First-principles data

Au6In5Bi (No. 155), uniaxial strain ε = +1.5% along [1-100] by PET-OMAD-S (machine-learned potential) -> volume 22.5 Å³ per atom
SrPtGa (No. 198) by r2SCAN -> volume 25.1 Å³ per atom